Simulation summary

At the r²SCAN on r²SCAN+rVV10 geometries level, the reaction Si-H + HCl → Si-Cl + H2 of one molecule with one Si-H bond in amorphous SiC:H with a hydrogen content of 42 at.% (simulation cell Si40C44H60) (averaged over 3 representative bonds) (remark: barely checked against measurements; the glass is a bond-switching model; probably about 0.2 eV too low, to judge by coupled cluster on molecules) shows an ETS (vs. free gas + empty glass) of 2.01 eV and a reaction barrier measured from the molecule's most stable state beside the bond of 1.59 eV.
According to HSE06 ΔSCF on r²SCAN geometries, a Zn atom (neighbours O at 1.92, 1.98, 2.01 and 2.49 Å; H at 1.68 Å; nearest metal Ga at 2.87 Å; 1.68 Å from the defect) at interstitial H (charge -1; as H on metal; nearest metals Zn at 1.7 Å, Ga at 1.7 Å, Ga at 3.1 Å, Ga at 3.4 Å and Zn at 3.5 Å) in amorphous oxide with a metal composition of In:Ga:Zn = 2:2:1 (remark: not checked against measurements; a learned potential made the glass; usually not the lowest form at this charge; without the cell's charged background, about 0.2 eV higher per unit of positive charge) has a ΔBE(Zn 2p) relative to the Zn mean in the defect-free film of -0.12 eV.
According to transition-state theory on ωB97M-V with Lindemann falloff, the gas-phase reaction Ru(acac)3 → Ru(acac)2(CH3) + CH3C(O)CHCO (acac: acetylacetonate) (remark: this method missed its lab check on main-group rates; a bond opens before this saddle, over an unknown barrier) has a log10 of the upper-bound first-order rate constant (s⁻¹) at 300 °C under 100 Pa of N2 of -9.1.
At the r²SCAN+rVV10 level, the etch step *HfBr + HBr(g) → *HfBr-Br + H (on 1 O) (HBr splitting its H-Br bond; once the site has reacted with 1 HBr) on adsorbate-free amorphous HfO2 (lateral cell area of 1.19 nm²) (remark: one patch of a glass that a learned potential made) shows a ΔE_ZPE for the barrier measured from the adsorbed state of 0.02 eV, a ZPE correction to the transition-state energy (vs. separated reactants) of 0.06 eV and a change in zero-point energy on adsorption, before reaction of 0.05 eV.
According to optB86b-vdW, a bilayer of MoSSe (S-Mo-Se from the bottom) in AbA CbC stacking (stacking order: bottom → top, anions: uppercase) (remark: not checked against measurements; sensitive to the choice of valence shells) has a stacking energy relative to AbA BaB of 18.59 meV per unit cell and an interlayer gap Δz between the interfacial atomic planes of 3.184 Å.
According to RPBE//rev-vdW-DF2, Mo(cyclo[CCHCHCHCHCH]) adsorbed on Mo(321) precovered with 7.2 C per nm² (simulation cell of 1.11 nm² in the surface plane) (remark: the same calculation in rev-vdW-DF2 missed its lab check on clean surfaces; the surface itself rearranges; the layer rearranges into a higher form than its reference, and a lower one may exist) has a formation energy E_f with respect to solid molybdenum and gaseous CH4 and H2 of 6.82 eV and an adsorption energy penalty vs. the clean surface (positive = weaker binding) of 0.00 eV.
According to transition-state theory on r²SCAN+rVV10, the reaction Br* + H* → HBr(g) (recombinative desorption) at two bonded surface atoms (Si-Br and Ge-H) on otherwise H-covered Si(110) (1.25 nm² cell) (remark: this method missed its lab check on barriers; the products lie above the transition state) has a log₁₀ of the first-order rate constant for barrier crossing at 400 °C, in s⁻¹ of -4.1, a log₁₀ of the first-order rate constant for barrier crossing at 600 °C, in s⁻¹ of -0.1, a log₁₀ of the first-order rate constant for barrier crossing at 800 °C, in s⁻¹ of 2.5 and a log₁₀ of the first-order rate constant for barrier crossing at 1000 °C, in s⁻¹ of 4.3.
At the HSE06 hybrid DFT level, yttrium incorporated on the hafnium sublattice in HZO (HfZrO4) (space group #7) (total magnetic moment 2 μB for q = +1 and 1 μB for q = 0, metastable configuration at q = 0) (remark: the same atoms are lower as another defect) shows a total mass-weighted distortion ΔQ (+1/0) of 3.12 amu^½ Å and a largest atomic displacement between the +1 and 0 charge states of 0.19 Å.